First-principles data

Formula, Symmetry, Functional, Result
La2FeNiSi4, Amm2, r2SCAN, n(La 5d) per atom summed over filled states 2.4; centroid of the occupied La 5d PDOS (E_F = 0) -2.64 eV; n(La 4f) per atom summed over filled states 0.2; centroid of the occupied La 4f PDOS (E_F = 0) -1.94 eV; n(Fe 3d) per atom summed over filled states 6.9; centroid of the occupied Fe 3d PDOS (E_F = 0) -2.10 eV
Na3NpGe2Te6, C2/m, r²SCAN+rVV10, Np 6d contribution to N(E_F) in states per eV per Np atom 0.19; Np 5f contribution to N(E_F) in states per eV per Np atom 0.43; Ge 4s contribution to N(E_F) in states per eV per Ge atom 0.39; Ge 4p contribution to N(E_F) in states per eV per Ge atom 0.030; Te 5s contribution to N(E_F) in states per eV per Te atom 0.003; Te 5p contribution to N(E_F) in states per eV per Te atom 0.47
monoclinic europium orthosilicate, -, r2SCAN, density-of-states mass of conduction electrons 0.30 m₀; electron effective density of states (Nc) at 300 K 4.2e+18 cm^-3; energy separation to the next conduction band of the same spin 0.51 eV; energy of the opposite-spin conduction band minimum above the CBM 0.55 eV; valence band DOS mass 37 m₀; N_V (300 K) 5.7e+21 cm^-3
Y2TeO6, P21/c, r²SCAN shifted to the HSE06 gap, "photon energy at which the direct absorption coefficient reaches 1 μm⁻¹ 5.86 eV; calculated blueshift of the absorption onset from the bandgap 0.39 eV; photon energy at which the direct absorption coefficient reaches 10 μm⁻¹ 6.34 eV; α_dir(589 nm) 0.00 per μm; ideal solar cell efficiency η (thickness L = 0.5 μm, direct absorption) 0.0 %"
K5NaBr6, C2/m, r²SCAN+rVV10, density-of-states mass of conduction electrons 0.38 m₀; electron effective density of states (Nc) at 300 K 5.8e+18 cm^-3; CB1–CB2 separation 1.89 eV; effective mass of holes 3.1 m₀; valence band DOS mass 4.7 m₀; N_V (300 K) 2.5e+20 cm^-3
Cu3Co3Te2O16, P1, r²SCAN+U, distance between the nearest cobalt and oxygen atoms 1.80 Å; distance between the nearest copper and oxygen atoms 1.84 Å; distance between the nearest tellurium and oxygen atoms 1.87 Å
Sc4C2BiSb, P-6m2, r2SCAN, modulus of rigidity (G) 57.6 GPa; Young's modulus of elasticity 145 GPa; Poisson's ratio σ 0.26; volumetric mass density 6.03 g/cm^3; bulk modulus B 101 GPa; universal anisotropy factor A_U 0.11
Ca3Te2, R-3m, r²SCAN+rVV10, ⟨V_Bader⟩(Ca) 26.3 Å3; ⟨V_Bader⟩(Te) 50.2 Å3